First-principles data

hexagonal Be₃Bi₂InP [P-6m2, #187]
functional: PBE
formation energy from the elements: 0.18 eV/atom